First-principles data

compound & system & theory & remark & result \\
\hline
the aqueous cleavage of the Si-O bond of Si(OH)3-OSiH3 (a cluster model of SiO2) by H3PO4 & 6 further explicit waters, etchant at 1 mol/L, associative path & r2SCAN-D4/SMD//B3LYP-D4 & this method missed its lab check; in ωB97M-V/SMD it lies below a neighboring minimum, so is no barrier from that side & Gibbs energy of the second transition state relative to the separated reactants (H transfer, 25 °C) 52.2 kJ/mol \\
Si-Si bond oxidation of Si(OH)3-Si(SiH3)(GeH3)2 (SiGe cluster model) by peracetic acid in aqueous solution & 3 further explicit waters, etchant at 1 mol/L, multistep oxidation & ωB97M-V/C-PCM//B3LYP-D4 & this method missed its lab check; in ωB97M-V/SMD it lies below a neighboring minimum, so is no barrier from that side & Gibbs energy of the second transition state relative to the separated reactants (H transfer, 25 °C) 57.4 kJ/mol \\
the aqueous cleavage of the Si-Ge bond of Si(GeH3)(OH)2-GeH3 (a cluster model of SiGe) by OH⁻ & no further explicit waters, etchant at 1 mol/L, associative path & LC-ωPBE-D3(BJ)/SMD//B3LYP-D4 & this method missed its lab check; in ωB97M-V/SMD it lies below a neighboring minimum, so is no barrier from that side; with so few waters the separated reactants lie too high, so the etchant seems too reactive & Gibbs energy of the second transition state relative to the separated reactants (Si-Ge breaks, 25 °C) -39.0 kJ/mol \\
Si-O bond-breaking step in wet etching of Ga silicate by aqueous HF2⁻ (cluster model SiF3-OGa(OH)2(H2O)) & 3 further explicit waters, etchant at 1 mol/L, associative path & ωB97M-V/C-PCM//B3LYP-D4 & this method missed its lab check; in ωB97M-V/SMD it lies below a neighboring minimum, so is no barrier from that side; includes the metal's uptake of water; the metal may hold too few waters; forms with a further bridge, which can be much lower, were left out & Gibbs energy of the second transition state relative to the separated reactants (2 H transfers, 25 °C) -37.1 kJ/mol; Gibbs energy of the fourth transition state relative to the separated reactants (3 H transfers, 25 °C) -22.9 kJ/mol \\